* Bi$_2$NaNbO$_6$(010) slab [P2$_1$/c, no. 14], 6.0 Å film: PBEsol ionization potential 5.96 eV
* BaMgS$_2$(001) slab [Pnma, no. 62], 6.9 Å film: r²SCAN+rVV10 ionization potential 5.93 eV
* RbCaF3 [P4/mbm], (100) surface, 12.5 Å film: LDA ionization potential 7.21 eV
* PdGeS3, Fe substituting for Pd in a sheet, 1 in 4: MGGAC (remark: doubtful) ionization potential 5.31 eV